{"compound": "R3m-structured InGaZnO4 with 7.7×10²⁰ Sn atoms per cubic centimeter in place of 6.25% of its Zn atoms", "system": "crystalline, Ga and Zn in distinct layers, ordered neutral dopants, lattice constants fixed at pristine r2SCAN values, SOC neglected", "method": "LAK on r²SCAN geometries", "remark": "the same calculation in HSE06 missed its lab check", "conductivity effective mass along c (pristine host, rigid-band model, same electron density) [m0]": 0.604, "basal-plane (⊥ c) electron conductivity mass of the pristine host under equivalent rigid-band n-type doping [m0]": 0.456}
{"compound": "Te-substituted InN (P63mc, N-site dopant fraction 6.25%, dopant concentration 2.0×10²¹ cm⁻³)", "system": "periodically repeated neutral dopants, lattice constants fixed at the undoped r2SCAN values, no SOC", "method": "LAK on r²SCAN geometries", "remark": "the same calculation in HSE06 missed its lab check", "conductivity effective mass along c (pristine host, rigid-band model, same electron density) [m0]": 0.532, "basal-plane (⊥ c) electron conductivity mass of the pristine host under equivalent rigid-band n-type doping [m0]": 0.569}
{"compound": "2H-MoS2 (space group P63/mmc) with Re replacing 4.17% of the Mo atoms (7.7×10²⁰ cm⁻³)", "system": "bulk layered compound, periodic impurities in the neutral charge state, lattice vectors from r2SCAN+rVV10 before doping, SOC off", "method": "r²SCAN on r²SCAN+rVV10 geometries", "remark": "the same calculation in HSE06 missed its lab check", "conductivity effective mass along c (pristine host, rigid-band model, same electron density) [m0]": 0.944, "basal-plane (⊥ c) electron conductivity mass of the pristine host under equivalent rigid-band n-type doping [m0]": 0.632}